Simulation summary

Within r²SCAN, the (10-10) FeS6Ti3 surface (P-31c) is found to have a surface energy of 0.57 J/m².
the (2 0 1) TiW7 surface (P4/mmm) was studied in r²SCAN, where its surface energy equals 3.70 J/m².
Within r2SCAN+rVV10, the (1 0 3) Li2Se4SnZn surface (I-42m) is found to have a surface energy of 0.63 J/m².
the (0 0 1) InNaSn2 surface (P212121) was studied in r²SCAN, where its surface energy equals 0.42 J/m².
Within r²SCAN, the (10-17) HfN2Y surface (R-3m) is found to have a surface energy of 1.83 J/m².
Within r²SCAN, the (211) surface of BaHg (Pm-3m) is found to have a surface energy of 0.50 J/m².
the (0 0 1) SbScTe surface (Pnma) was studied in r²SCAN (remark: may be polar), where its surface energy equals 0.55 J/m².
The (101) surface of Sc3AuO (Imma) was studied in r2SCAN+rVV10, where its surface energy equals 1.79 J/m².
Within r²SCAN, the (1 1 2) Bi3In4Pb surface (I4/mcm) (remark: perhaps lowered by a distortion) is found to have a surface energy of 0.32 J/m².
Within r²SCAN, the (1 1 3) Al2Fe3Si4 surface (Cmcm) (no spin) is found to have a surface energy of 1.92 J/m².
The (100) surface of Mg3NiO4 (Pm-3m) was studied in r2SCAN+U, where its surface energy equals 1.12 J/m².
The (201) surface of Y3Te2 (Pnma) was studied in r²SCAN, where its surface energy equals 0.78 J/m².
the (3 3 1) CGa3Zr3 surface (Fd-3m) was studied in r²SCAN, where its surface energy equals 1.53 J/m².
Within r²SCAN, the (1 1 0) Ag4CdSr surface (Cmmm) is found to have a surface energy of 0.77 J/m².
the (3 0 2) CaFe2O4-type BaLa2O4 surface was studied in r2SCAN+rVV10, where its surface energy equals 0.97 J/m².
Within r²SCAN, the (1 0 2) Al3Er5Ge4Ni3 surface (Pmmn) (no spin) is found to have a surface energy of 1.45 J/m².
The (001) surface of CaFeSi2O6 (C2/c) was studied in r²SCAN (remark: perhaps lowered by a distortion), where its surface energy equals 1.15 J/m².
Within r²SCAN, the (1 1 2) double perovskite NbO6ScSr2 surface (P21/c) is found to have a surface energy of 1.35 J/m².
the (3 1 0) O9Sb2SrTa2 surface (I4/mmm) was studied in r²SCAN (remark: perhaps lowered by a distortion), where its surface energy equals 0.69 J/m².
Within r²SCAN, the (1 1 2) AlCaRh surface (Pnma) is found to have a surface energy of 1.06 J/m².
Within r²SCAN, the (1 0 2) Al2CS surface (I-42d) is found to have a surface energy of 1.66 J/m².
Within r²SCAN, the (11-21) GaInPd2 surface (P63/mmc) is found to have a surface energy of 1.32 J/m².
the (2 1 1) AgAlSe4Sn surface (I-4) was studied in r2SCAN+rVV10, where its surface energy equals 0.59 J/m².
Within r2SCAN+rVV10, the (100) surface of Dy2(CN2)3 (C2/m) is found to have a surface energy of 0.65 J/m².
Within r²SCAN, the (2 2 1) Cs2Te3 surface (Cmc21) is found to have a surface energy of 0.16 J/m².
the (0 3 1) Al3Pd5 surface (Pbam) was studied in r²SCAN, where its surface energy equals 1.64 J/m².
Within r2SCAN+rVV10, the (112) surface of RhZn6 (C2/c) is found to have a surface energy of 1.37 J/m².
Within r²SCAN, the (10-11) surface of Ca2Nb2O7 (P-31m) is found to have a surface energy of 0.60 J/m².
The (331) surface of Al4Sb3As (P-43m) was studied in r2SCAN+rVV10 (remark: may be polar), where its surface energy equals 0.96 J/m².
The (10-1) surface of BaGaAlO4 (C2) was studied in r²SCAN, where its surface energy equals 1.32 J/m².
the (1 1 2) Fe12Gd2P7 surface (Pm) was studied in r²SCAN, where its surface energy equals 1.46 J/m².
the (3 2 1) SiTi2 surface (I4/mcm) was studied in GGA-PBEsol, where its surface energy equals 2.59 J/m².